cubic MnSc₂O₄ [Fd3̄m], neutral Sc monovacancy, Sc-rich regime
functional: DFT-r2SCAN
formation energy: 10.1 eV

hexagonal Zr₅Ge₄(101̄1) surface [P6₃/mcm]
functional: DFT-r2SCAN
surface energy γ: 1.8 J m⁻²

cubic Li₂PtIn(210) surface [F4̄3m]
functional: DFT-r2SCAN
WF: 3.6 eV

rhombohedral AlVO₃ [R3c]
functional: r2SCAN+rVV10
largest atom-resolved magnetic moment: 1.54 μ_B
μ0M: 0.50 T
energy of the lowest non-ferromagnetic order relative to the ferromagnetic state: 10 meV per magnetic atom

DyIr2Si2 [I4/mmm], (116) surface
functional: DFT-r2SCAN
surface energy γ: 1.9 J m⁻²

Hf3Ge2 [P4/mbm], (211) surface
functional: DFT-r2SCAN
remark: on (211), with the saddle 1.17 eV below the gas
r2SCAN activation energy for H₂O dissociation from the gas phase: 0.00 eV

Sc10In3Sb3 [P-62m]
functional: DFT-r2SCAN
calculated bandgap: 0.0 eV

ZnAlAsS [Pmn21]
functional: DFT-HSE06
calculated Eg^dir: 2.59 eV
calculated band gap with SOC: 2.54 eV

SrTi7Ta8C16 [P-1], (301) surface
functional: DFT-PBEsol
surface energy γ: 1.4 J m⁻²

monoclinic Co₆Al₁₉ [C2/m], interstitial Ar atom
functional: DFT-r2SCAN
change in total magnetization of the cell upon insertion of one Ar atom: 0.00 μ_B

hexagonal ThRu₃Si₂ [P6/mmm]
functional: r2SCAN+rVV10
bulk modulus K: 212 GPa

Zn4BeS5 [I-4m2]
functional: DD-RSH-CAM with spin-orbit coupling
calculated bandgap: 4.4 eV

monoclinic GdAg₃Br₆ [C2]
functional: DFT-HSE06
calculated Eg^dir: 3.48 eV

monoclinic Pr₂(CN₂)₃ [C2/m]
functional: DFT-r2SCAN
volume: 15 A^3/atom

Au2In2TeS3 [C2]
functional: DFT-r2SCAN
volume: 27 A^3/atom

Sr3GeS4 [R3m]
functional: r2SCAN+rVV10
formation enthalpy: -1.9 eV per atom